Computed values

DFT (r2SCAN) run on orthorhombic CaMn2B6 (Immm) finished: largest spin moment within a sphere = 2.09 μB
DFT (r2SCAN) run on NiPt9Cu2 (P4/mmm) finished: largest spin moment within a sphere = 1.08 μB
DFT (r2SCAN) run on NbCo (Pnma) finished: largest spin moment within a sphere = 1.12 μB, best other order less best altermagnet = -36 meV per magnetic atom
DFT (r2SCAN) run on tetragonal V2Pt9In (P4/mmm) finished: largest spin moment within a sphere = 1.40 μB
DFT (r2SCAN) run on tetragonal CoRu3Ir12 (P4/mmm) finished: largest spin moment within a sphere = 2.03 μB
r²SCAN+rVV10 run on orthorhombic RbLuMnSe3 (Cmcm) finished: largest spin moment within a sphere = 4.10 μB
DFT (r2SCAN) run on tetragonal KBa2IrO4 (I4/mmm) finished: largest spin moment within a sphere = 0.85 μB
DFT (r2SCAN) run on orthorhombic Ti2Co2Pt (Cmcm) finished: largest spin moment within a sphere = 1.29 μB, best other order less best altermagnet = -136 meV per magnetic atom
DFT (r2SCAN) run on orthorhombic Cu(AsF6)F (Imma) finished: largest spin moment within a sphere = 0.75 μB, mean spin splitting in the top 1 eV of filled states = 0.005 eV, mean spin splitting in the bottom 1 eV of empty states = 0.019 eV, best other order less best altermagnet = -0.1 meV per magnetic atom
r²SCAN+U run on monoclinic Fe2GaO4 (C2/c) finished: largest spin moment within a sphere = 3.99 μB, best other order less best altermagnet = -10 meV per magnetic atom
DFT (r2SCAN) run on orthorhombic ZrMnAs (Pnma) finished: largest spin moment within a sphere = 3.19 μB, mean spin splitting in the top 1 eV of filled states = 0.067 eV, mean spin splitting in the bottom 1 eV of empty states = 0.084 eV, largest spin polarisation of a current = 7 %, best other order less best altermagnet = 26 meV per magnetic atom
DFT (r2SCAN) run on orthorhombic Cr4As3P (Pmm2) finished: largest spin moment within a sphere = 2.74 μB, best other order less best altermagnet = -4.7 meV per magnetic atom
DFT (r2SCAN) run on monoclinic PaVO4F (C2/m) finished: largest spin moment within a sphere = 0.63 μB
DFT (r2SCAN) run on tetragonal La4RuAg3 (P4/mmm) finished: largest spin moment within a sphere = 0.43 μB
r²SCAN+U run on monoclinic Ba2AmWO6 (C2/m) finished: largest spin moment within a sphere = 5.32 μB
DFT (r2SCAN) run on Ti6FeSi2 (P-62m) finished: largest spin moment within a sphere = 0.38 μB
r²SCAN+rVV10 run on BiCrSe2 (P21/m) finished: largest spin moment within a sphere = 2.81 μB
DFT (r2SCAN) run on trigonal KAgIrF6 (P312) finished: largest spin moment within a sphere = 0.51 μB
DFT (r2SCAN) run on monoclinic PaTiO4 (P2/c) finished: largest spin moment within a sphere = 0.46 μB
r²SCAN+rVV10 run on triclinic TlTcHBr6 (P1) finished: largest spin moment within a sphere = 2.11 μB
r²SCAN+rVV10 run on monoclinic C10H6Cu3N16O4 (P21/c) finished: largest spin moment within a sphere = 0.59 μB, best other order less best altermagnet = -4.7 meV per magnetic atom
DFT (r2SCAN) run on BaLaMgRuO6 (I-4) finished: largest spin moment within a sphere = 1.54 μB
r²SCAN+U run on monoclinic SrNiF4 (P21/c) finished: largest spin moment within a sphere = 1.74 μB, mean spin splitting in the top 1 eV of filled states = 0.011 eV, mean spin splitting in the bottom 1 eV of empty states = 0.005 eV, best other order less best altermagnet = 0.0 meV per magnetic atom
DFT (r2SCAN) run on Gd2O2Se (P63/mmc) finished: largest spin moment within a sphere = 6.86 μB, best other order less best altermagnet = -3.8 meV per magnetic atom
r²SCAN+rVV10 run on monoclinic MnTc2O8 (C2/m) finished: largest spin moment within a sphere = 3.97 μB
r²SCAN+U+rVV10 run on Ag2Mn3Br8 (R-3m) finished: largest spin moment within a sphere = 4.56 μB
DFT (r2SCAN) run on tetragonal SrCuF4 (I4/mcm) finished: largest spin moment within a sphere = 0.76 μB, best other order less best altermagnet = -1.2 meV per magnetic atom
DFT (r2SCAN) run on cubic Nb6CoGa (Pm-3) finished: largest spin moment within a sphere = 1.54 μB
r²SCAN+U run on Ba2YCu2CoO7 (Pmmm) finished: largest spin moment within a sphere = 1.71 μB
DFT (r2SCAN) run on hexagonal EuTl3 (P63/mmc) finished: largest spin moment within a sphere = 6.91 μB
DFT (r2SCAN) run on Zr3Cu2Au (P4mm) finished: largest spin moment within a sphere = 0.24 μB
DFT (r2SCAN) run on orthorhombic Zr3Co2In2 (Cmmm) finished: largest spin moment within a sphere = 1.21 μB